DFT results

Crystal & Symmetry & Functional & Volume [Å³/atom] \\
\hline
Sr2NbN3 & C2/c & DFT-r2SCAN & 17.7 \\
Pd₃Fe₅B & Pm & DFT-r2SCAN & 12.6 \\
Na₁₂O₅Cl₂ & I4/mmm & r2SCAN+rVV10 & 16.1 \\
V₂CrN₃ & R3̄m & DFT-PBE & 8.5 \\